{"formula": "second intermediate in the aqueous cleavage of the Si-O bond of Si(OH)3-OGa(OH)2(H2O) (a cluster model of a silicate of Ga) by HF with H3O⁺", "case": "3 further explicit waters, etchant at 1 mol/L, its parts already together, associative path; at this point: adduct", "xc": "ωB97M-V/SMD//B3LYP-D4", "Si-O Wiberg bond order (bond to the leaving group)": 0.78, "intrinsic atomic orbital charge on the central Si [e]": 1.92, "intrinsic atomic orbital charge on the leaving O [e]": -1.01, "Si-F Wiberg bond order (new bond)": 0.48}
{"formula": "InGaZnO4 in the amorphous phase", "case": "Ga atom (with a share of the trapped electrons; neighbours O at 1.87, 1.88 and 1.93 Å; nearest metal In at 2.95 Å; 3.69 Å from the defect) at interstitial H (charge -1; as a hydroxyl; nearest metals Ga at 2.2 Å, Ga at 2.5 Å, Ga at 2.7 Å, Zn at 2.8 Å and In at 3.0 Å)", "xc": "LAK ΔSCF on r²SCAN geometries", "remark": "not checked against measurements; a learned potential made the glass; metals trap two of the electrons, and in HSE06 such forms are almost never as stable as charge +1; includes a lasting rearrangement of the glass; without the cell's charged background, about 0.2 eV higher per unit of positive charge", "core-level Ga 2p binding-energy shift (relative to its element's mean in the defect-free film) [eV]": -0.60}
{"formula": "substrate-free ZrO2 film 6 cation layers thick, cut parallel to the (001) plane of the tetragonal P42/nmc crystal", "case": "Miller indices referred to a 3.6 × 3.6 × 5.2 Å cell, 2 HCl adsorbed per 26 Å² surface cell on each side", "xc": "PBEsol on r²SCAN+rVV10 geometries", "remark": "not checked against measurements", "surface energy (mean of both faces, relative to the crystal and free HCl at 0 K) [J/m2]": -0.20, "energy relative to the bulk monoclinic (P21/c) phase and free HCl at 0 K [meV per cation]": 24.9, "energy of the crystal that it was cut from relative to the bulk monoclinic (P21/c) phase [meV per cation]": 78.7, "energy change from the bare film (per HCl taken up, negative if favorable) [eV]": -1.253}
{"formula": "Zn-site-doped ZnO (P63mc, [Mo]/([Mo]+[Zn]) = 6.25%, N_Mo = 2.6×10²¹ cm⁻³)", "case": "regularly spaced neutral dopants, constrained to the pristine r2SCAN cell, no SO coupling", "xc": "LAK on r²SCAN geometries", "remark": "not checked against measurements", "shift on doping of the lowest level into which the valence band edge splits (majority spin) [eV]": -0.046, "spectral weight of the lowest level into which the valence band edge splits (majority spin) [%]": 70, "shift on doping of the second-lowest level into which the valence band edge splits (majority spin) [eV]": 3.195, "spectral weight of the second-lowest level into which the valence band edge splits (majority spin) [%]": 8}
{"formula": "diamond cubic Si", "sg": "Fd-3m", "case": "B on Si's site next to Ge on Si's site, charge -1, atom: Ge with 1 B at 2.15 Å and 3 Si at 2.42 Å, part of the defect", "xc": "HSE06 ΔSCF on r²SCAN geometries", "remark": "such values missed their lab check; one k-point can split like atoms by about 0.3 eV", "core-level Ge 2p binding-energy shift (relative to Ge on Si's site at charge 0) [eV]": -0.40}
{"formula": "La5Ru2", "sg": "C2/c", "case": "r2SCAN structure, axes b < c < a", "xc": "LAK + Boltzmann transport with a constant mean free path", "remark": "the same calculation in r2SCAN missed its lab check", "ordinary weak-field Hall coefficient at 295 K (negative if electron-like) (averaged over directions) [×10⁻¹⁰ m³/C]": 0.985}
{"formula": "O vacancy near the interface of m-HfO2(001) on a-SiO2", "case": "0.5 Å into the monoclinic HfO2 from interface 2, at a site bonded to 2 Hf + 1 Si", "xc": "HSE06", "remark": "one site in one model; includes a wider rearrangement of the stack; this method missed its lab check", "transition level above valence band of amorphous SiO2 (+1/0) [eV]": 3.95, "transition level below conduction band of amorphous SiO2 (+1/0) [eV]": 3.52}
{"formula": "C", "sg": "Fd-3m, #227", "case": "O_{C} center, charge-neutral, N↑ − N↓ = 2", "xc": "PBEsol (partly with r²SCAN force constants) + T-matrix", "remark": "not checked against measurements; leaves out scattering by the defect's spin or reorientation; from a small supercell, whose images affect the defect strongly", "resonant phonon-scattering frequency [THz]": 12}
{"formula": "gaseous ZrI", "case": "name: zirconium monoiodide", "xc": "B2GP-PLYP-D3(BJ)//ωB97X-D3(BJ)", "remark": "the doublet is spin-contaminated, so the true gap may differ much; a ground state's spin is unsure", "electronic energy of the doublet relative to the quartet [eV]": 0.15}
{"formula": "CHOH* → COH* + H* on Ir(211)", "xc": "harmonic transition-state theory on r²SCAN+rVV10//rev-vdW-DF2", "remark": "the same calculation in rev-vdW-DF2 missed its lab check on barriers", "log10 of the forward rate constant in s⁻¹ (200 °C)": 10.4, "log10 of the forward rate constant in s⁻¹ (300 °C)": 10.8, "log10 of the forward rate constant in s⁻¹ (400 °C)": 11.2, "log10 of the backward rate constant in s⁻¹ (300 °C, per site at unit coverages)": 3.9}
{"formula": "splitting of chemisorbed SiHCl into adsorbed SiH and a chlorine adatom on Si-terminated Mo3Si(110)", "xc": "harmonic transition-state theory on r²SCAN+rVV10//rev-vdW-DF2", "remark": "the same calculation in rev-vdW-DF2 missed its lab check on barriers", "log10 of the forward rate constant in s⁻¹ (200 °C)": 6.7, "log10 of the forward rate constant in s⁻¹ (300 °C)": 7.8, "log10 of the forward rate constant in s⁻¹ (400 °C)": 8.6, "log10 of the backward rate constant in s⁻¹ (300 °C, per site at unit coverages)": 8.4}
{"formula": "gaseous Co(allyl)(CO)2", "case": "name: (allyl)dicarbonylcobalt", "xc": "binary-encounter-Bethe (BEB) theory on Hartree-Fock orbitals with an ωB97M-V threshold", "remark": "not checked against measurements; its ionization threshold is unsure; Hartree-Fock's electronic state may differ from DFT's", "electron-impact ionization rate coefficient (Maxwellian electrons, kT = 2 eV) [m³/s]": 9.2e-16, "electron-impact ionization rate coefficient (Maxwellian electrons, kT = 3 eV) [m³/s]": 4.5e-15, "electron-impact ionization rate coefficient (Maxwellian electrons, kT = 5 eV) [m³/s]": 2.2e-14, "electron-impact ionization rate coefficient (Maxwellian electrons, kT = 10 eV) [m³/s]": 1e-13}